First-principles data

VPtS2 (R-3m, rhombohedral) by DFT-r2SCAN → interband contribution to ε2 at 3 eV 11, interband contribution to ε2 at 5 eV 9.4
Sc5Ru4Hg (P4/mmm) by DFT-r2SCAN → interband contribution to ε2 at 3 eV 14, interband contribution to ε2 at 5 eV 12
InMn2CrN (P4/mmm, tetragonal) by DFT-r2SCAN → interband contribution to ε2 at 3 eV 12, interband contribution to ε2 at 5 eV 8.7
CuRhSr3 (P2_1/m, monoclinic) by DFT-r2SCAN → interband contribution to ε2 at 0.5 eV 34, interband contribution to ε2 at 0.75 eV 28, interband contribution to ε2 at 1 eV 23, interband contribution to ε2 at 1.25 eV 16, interband contribution to ε2 at 1.5 eV 15, interband contribution to ε2 at 2 eV 15
Zn2Au2AgBa (P-3m1, trigonal) by DFT-r2SCAN → interband contribution to ε2 at 3 eV 7.7, interband contribution to ε2 at 5 eV 4.4
Al2Zn9Ca3 (Immm, orthorhombic) by DFT-r2SCAN → interband contribution to ε2 at 0.5 eV 76, interband contribution to ε2 at 0.75 eV 57, interband contribution to ε2 at 1 eV 53, interband contribution to ε2 at 1.25 eV 37, interband contribution to ε2 at 1.5 eV 31, interband contribution to ε2 at 2 eV 21
Al4GaY (Immm, orthorhombic) by DFT-r2SCAN → interband contribution to ε2 at 0.5 eV 101, interband contribution to ε2 at 0.75 eV 74, interband contribution to ε2 at 1 eV 61, interband contribution to ε2 at 1.25 eV 49, interband contribution to ε2 at 1.5 eV 41, interband contribution to ε2 at 2 eV 32
MoZr3 (P4/mmm, tetragonal) by DFT-r2SCAN → interband contribution to ε2 at 0.5 eV 83, interband contribution to ε2 at 0.75 eV 66, interband contribution to ε2 at 1 eV 27, interband contribution to ε2 at 1.25 eV 24, interband contribution to ε2 at 1.5 eV 23, interband contribution to ε2 at 2 eV 18